DFT results

[r2SCAN+rVV10] C15H13FN2O (P2_1): number of electrons in occupied 2p states per N atom = 3.8, band center ε_2p − E_VBM of occupied N states = -4.24 eV, number of electrons in occupied 2p states per F atom = 5.3, band center ε_2p − E_VBM of occupied F states = -5.87 eV
[r2SCAN] LaAgAuAl2 (I-4m2): number of electrons in occupied 5d states per Au atom = 9.6, DOS-weighted average of E − E_F over occupied Au 5d states = -5.09 eV, number of electrons in occupied 3p states per Al atom = 2.4, DOS-weighted average of E − E_F over occupied Al 3p states = -2.51 eV
[r2SCAN+rVV10] CsMnSbSe3 (Cmc2_1): number of electrons in occupied 5p states per Cs atom = 6.0, band center ε_5p − E_VBM of occupied Cs states = -8.66 eV, number of electrons in occupied 3d states per Mn atom = 5.3, band center ε_3d − E_VBM of occupied Mn states = -2.96 eV, number of electrons in occupied 5s states per Sb atom = 1.9, band center ε_5s − E_VBM of occupied Sb states = -8.39 eV
[r2SCAN+rVV10] RbNdTe2 (R-3m): number of electrons in occupied 4p states per Rb atom = 6.0, band center ε_4p − E_VBM of occupied Rb states = -11.00 eV, number of electrons in occupied 5d states per Nd atom = 1.8, number of electrons in occupied 5s states per Te atom = 1.7, band center ε_5s − E_VBM of occupied Te states = -9.86 eV, number of electrons in occupied 5p states per Te atom = 4.8
[r2SCAN+rVV10] Tl2PbHgBr6 (R3): number of electrons in occupied 6s states per Tl atom = 2.0, band center ε_6s − E_VBM of occupied Tl states = -3.62 eV, number of electrons in occupied 6p states per Tl atom = 0.8, number of electrons in occupied 6s states per Pb atom = 2.0, band center ε_6s − E_VBM of occupied Pb states = -6.64 eV, number of electrons in occupied 6p states per Pb atom = 1.4
[r2SCAN] LaIr4In2Ge4 (I-42m): number of electrons in occupied 4p states per Ge atom = 2.7, DOS-weighted average of E − E_F over occupied Ge 4p states = -3.97 eV
[r2SCAN] Zr3FeRu2 (P4/mmm): number of electrons in occupied 4d states per Zr atom = 3.0, DOS-weighted average of E − E_F over occupied Zr 4d states = -2.60 eV, number of electrons in occupied 3d states per Fe atom = 6.9, DOS-weighted average of E − E_F over occupied Fe 3d states = -1.65 eV, number of electrons in occupied 4d states per Ru atom = 7.4, DOS-weighted average of E − E_F over occupied Ru 4d states = -2.68 eV
[r2SCAN+rVV10] Cs3BaCd2Cl9 (P-3m1): number of electrons in occupied 5p states per Cs atom = 6.0, band center ε_5p − E_VBM of occupied Cs states = -6.09 eV, number of electrons in occupied 5p states per Ba atom = 6.0, band center ε_5p − E_VBM of occupied Ba states = -10.32 eV, number of electrons in occupied 4d states per Cd atom = 10, band center ε_4d − E_VBM of occupied Cd states = -6.39 eV
[r2SCAN] RbEr2Cu3Se5 (Cmcm): number of electrons in occupied 4p states per Rb atom = 6.0, band center ε_4p − E_VBM of occupied Rb states = -11.29 eV, number of electrons in occupied 5d states per Er atom = 2.0, number of electrons in occupied 3d states per Cu atom = 9.8, band center ε_3d − E_VBM of occupied Cu states = -2.02 eV, number of electrons in occupied 4p states per Se atom = 4.8
[r2SCAN] Mg4Pd2AgAu (R-3m): number of electrons in occupied 4d states per Pd atom = 9.7, DOS-weighted average of E − E_F over occupied Pd 4d states = -3.00 eV, number of electrons in occupied 4d states per Ag atom = 9.9, DOS-weighted average of E − E_F over occupied Ag 4d states = -5.48 eV, number of electrons in occupied 5d states per Au atom = 9.8, DOS-weighted average of E − E_F over occupied Au 5d states = -5.23 eV
[r2SCAN+rVV10] Ca2Sn2S5 (Cmc21): number of electrons in occupied 5s states per Sn atom = 1.5, band center ε_5s − E_VBM of occupied Sn states = -6.57 eV, number of electrons in occupied 5p states per Sn atom = 1.9, number of electrons in occupied 3p states per S atom = 4.9, band center ε_3p − E_VBM of occupied S states = -2.43 eV
[r2SCAN+U] Sr2NiMoO6 (P2_1/c): number of electrons in occupied 3d states per Ni atom = 8.2, band center ε_3d − E_VBM of occupied Ni states = -2.39 eV, number of electrons in occupied 4d states per Mo atom = 3.3, band center ε_4d − E_VBM of occupied Mo states = -4.41 eV, number of electrons in occupied 2p states per O atom = 5.1, band center ε_2p − E_VBM of occupied O states = -2.33 eV